| Formula | Symmetry | System | Functional | Remark | Result |
|---|---|---|---|---|---|
| RbScO2 | P63/mmc | at 4.5 GPa | HSE06 | - | lowest optical phonon at the zone centre (negative if imaginary) 74.25 cm⁻¹ |
| AgInRuH6 | P312 | on the lattice of KInRuH6 | HSE06 | doubtful: this method may have relaxed the cell to another structure than the given one; without LO-TO splitting | top optical phonon 1781 cm⁻¹ |
| GaAlP2 | I-42d | +1.5% biaxial strain in the (001) plane | r2SCAN | - | strain normal to the (001) plane -1.403 % |
| LaPd2Y | Amm2 | - | PBEsol | - | Poisson's ratio (Hill average) 0.359; longitudinal speed of sound in a polycrystal 3.843 km/s; transverse speed of sound in a polycrystal 1.801 km/s; elastic Debye temperature 212.2 K |
| BeK2O2 | I4/mmm | - | PBEsol | - | mean electron mass 0.49 electron masses |
| CoPt5 | P4/mmm | - | HSE06 | - | theoretical band gap 0.00 eV |
| Cu2NiO4Pb | P2/m | lattice parameters set to Cu2NiSnO4 values | PBEsol+U | - | largest spin moment on one atom 1.772 μB |
| Hg6S3SeTe2 | P3m1 | - | PET-OMAD-S (machine-learned potential) | - | volume 28.8 Å³ per atom |
| Nb2Si | I4/mcm | lattice parameters set to Mo2Si values | PBEsol | - | resistivity times mean free path, ρλ (along c) 9.840 10⁻¹⁶ Ω m² |
| Cd4SSe3 | Pmn21 | - | Hartree-Fock | - | theoretical band gap 7.50 eV |
| Al3AuHf3Si2 | P-62m | - | r2SCAN | - | density of states within about 0.2 eV of the Fermi level 0.489 states/eV per atom |
| AgAl4 | R-3m | - | HSE06 | - | density of states within about 0.2 eV of the Fermi level 0.291 states/eV per atom |
| CN2VW2 | C2 | at 5 gigapascals | vdW-DF-C09 | - | density of states within about 0.2 eV of the Fermi level 0.342 states/eV per atom |
| BeS2Zn | P-4m2 | - | PBEsol | - | volume 16.6 Å³ per atom |
| AsP3Se2Te2Zr4 | P1 | - | PBEsol | - | energy of formation -1.07 eV per atom |
| Ru2Ge | Immm | - | r2SCAN+SOC | - | energy of formation 0.08 eV per atom |